With SevenNet-l3i5 (machine-learned potential), we obtain for a neutral oxygen-site vacancy (VO) (site 1 of 4) in triclinic K3BiO4 (space group P-1) (32-atom supercell, referenced to the pure elements) an E_f of 1.32 eV. With r²SCAN+rVV10, we obtain for a neutral thallium-site vacancy (VTl) (site 2 of 2) in monoclinic Tl2BiAsTe4 (space group P2/m) (32-atom supercell, referenced to the pure elements) (remark: doubtful: the cell's symmetry or starting geometry may have kept it from a lower structure) an E_f of 0.98 eV. With DFT-PBEsol, we obtain for a neutral nitrogen-site vacancy (VN) (site 1 of 8) in trigonal ordered Sc0.125In0.125Al0.75N (space group P3m1) (64-atom supercell, referenced to the pure elements) an E_f of 5.44 eV. With DFT-PBEsol, we obtain for a neutral zirconium-site vacancy (VZr) (4-fold site) in monoclinic Zr4CuN2 (space group P21/m) (28-atom supercell, referenced to the pure elements) an E_f of 4.87 eV.